Simulation summary

DFT (r2SCAN) run on CrBr2 (P42/mnm), (001) surface, 3.7 Å film finished: surface energy per unit area = 0.24 J m-2
DFT (r2SCAN) run on MgYAl4 intermetallic (Immm, #71), (100) surface, 6.7 Å film finished: surface energy per unit area = 1.15 J m-2
HSEsol run on Ti2Ta intermetallic (P6/mmm, #191), (10-11) surface, 6.8 Å film (remark: doubtful: it includes the strain energy of another functional's geometry) finished: surface energy per unit area = 2.56 J m-2
mBEEF run on AgAuSn intermetallic (F-43m, #216), (110) surface, 6.8 Å film (remark: doubtful: it includes the strain energy of another functional's geometry) finished: surface energy per unit area = 0.70 J m-2
DFT-LDA run on TiMnRuSn intermetallic (F-43m, #216), (110) surface, 8.7 Å film (remark: doubtful: it includes the strain energy of another functional's geometry) finished: surface energy per unit area = 2.10 J m-2
optB88-vdW run on ScRh6Ga5 intermetallic (Cmmm, #65), (010) surface, 19.2 Å film (remark: doubtful: it includes the strain energy of another functional's geometry) finished: surface energy per unit area = 1.35 J m-2
DFT (r2SCAN) run on (11-20)-oriented AgF2H surface (R-3m, #166), 7.4 Å film finished: surface energy per unit area = 0.24 J m-2
hybrid DFT (HSE06) run on (010)-oriented Al3Cu2NiHf2Sc surface (Amm2, #38), 5.6 Å film (remark: doubtful: it includes the strain energy of another functional's geometry) finished: surface energy per unit area = 2.24 J m-2
HISS run on (110)-oriented hafnium monosulfide surface (I41md, #109), 13.1 Å film (remark: doubtful: it includes the strain energy of another functional's geometry) finished: surface energy per unit area = 1.80 J m-2
DFT (r2SCAN) run on LaScPt2Ge2 (lanthanum scandium platinum germanide) (P-3m1, #164), (10-10) surface, 15.1 Å film (remark: doubtful: it includes the strain energy of another functional's geometry) finished: surface energy per unit area = 1.72 J m-2
DFT (PBEsol) run on Ca3Pd2Sn3 (C2/m), (010) surface, 4.6 Å film finished: surface energy per unit area = 1.04 J m-2
DFT (PBEsol) run on RbKZn2P2 (P-3m1), (11-20) surface, 8.1 Å film finished: surface energy per unit area = 0.53 J m-2
rev-vdW-DF2 run on ScTaGa intermetallic (P4/nmm, #129), (001) surface, 14.9 Å film (remark: doubtful: it includes the strain energy of another functional's geometry) finished: surface energy per unit area = 1.10 J m-2
BEEF-vdW run on SrMgAgSn2 intermetallic (I-4m2, #119), (100) surface, 11.5 Å film (remark: doubtful: it includes the strain energy of another functional's geometry) finished: surface energy per unit area = 0.74 J m-2
MACE-MPA-0 (machine-learned potential) run on (100)-oriented HgTl2GeTe4 surface (I-42m, #121), 8.3 Å film finished: surface energy per unit area = 0.07 J m-2
DFT (PBEsol) run on SrRuAlO6 (strontium ruthenium aluminum oxide) (P312, #149), (11-20) surface, 5.0 Å film finished: surface energy per unit area = 0.63 J m-2
DFT-LDA run on (110)-oriented triclinic copper tungstate surface, 3.4 Å film (remark: not the ground state; doubtful: it includes the strain energy of another functional's geometry) finished: surface energy per unit area = 0.68 J m-2
DFT (r2SCAN) run on YRh4Ge2 (yttrium rhodium germanide) (P42/mnm, #136), (001) surface, 9.6 Å film finished: surface energy per unit area = 2.04 J m-2
HSEsol+SOC run on Zr2NiCu intermetallic (P21/m, #11), (001) surface, 11.9 Å film (remark: doubtful: it includes the strain energy of another functional's geometry) finished: surface energy per unit area = 2.23 J m-2
hybrid DFT (HSE06) run on PtNi5 intermetallic (P4/mmm, #123), (101) surface, 12.5 Å film (remark: doubtful: it includes the strain energy of another functional's geometry) finished: surface energy per unit area = 1.22 J m-2
DFT (r2SCAN) run on RhPdNiAl (F-43m), (110) surface, 6.3 Å film (remark: doubtful: it includes the strain energy of another functional's geometry) finished: surface energy per unit area = 1.79 J m-2
DFT (r2SCAN) run on Fe2Ga3 intermetallic (P-3m1, #164), (0001) surface, 4.9 Å film finished: surface energy per unit area = 1.69 J m-2
MACE-MPA-0 (machine-learned potential) run on Rh4PtGa5 intermetallic (P4/mmm, #123), (110) surface, 8.3 Å film finished: surface energy per unit area = 0.99 J m-2
hybrid DFT (HSE06) run on AgAuCuSn intermetallic (P21/m, #11), (100) surface, 10.2 Å film (remark: doubtful: it includes the strain energy of another functional's geometry) finished: surface energy per unit area = 0.60 J m-2